First-principles data

crystal  case  functional  remark  adsorption energy E_ads (negative = exothermic) [eV]
adsorbed N2H4 on TMS-capped α-cristobalite SiO2(101), 2.4 O-TMS/nm² and 2.4 OH/nm²  coverage 0.61 per nm², intact  ωB97M-V//r²SCAN+rVV10  not checked against measurements; one of several forms of this termination  -0.84